formula & space group & case & functional & remark & effective mass of electrons [m0] \\
\hline
C2F3N & P21/c, monoclinic & P = 1.5 GPa & r2SCAN+D3(BJ)-ATM & doubtful & 2.99 \\
Ba2BiNbO6 & R3, rhombohedral & - & HLE17 & - & 3.33 \\
B2PAs & R3m & +1.2% biaxial strain in the (10-10) plane & HSE06 & - & 0.29 \\
HfRe2S3Se2Te & Cm, monoclinic & (001) in-plane biaxial strain of -1.6% & r2SCAN+rVV10 & doubtful & 1.29 \\